ZrMo$_{3}$Fe$_{3}$Si$_{6}$ (Cmm2) (external pressure of 20 GPa) was studied in PBE (remark: not the ground state), where its longest distance from Fe to its first shell of neighbours equals 2.621 Å and its change in volume equals -8.947 %. Ga$_{3}$PAs$_{2}$ (Cc) (under biaxial strain of +2.25% in the (010) plane, other dimensions fixed) was studied in GFN1-xTB (tight binding), where its energy relative to the unstrained cell equals 10.13 meV/atom and its mean in-plane stress, positive in tension equals 2.923 GPa.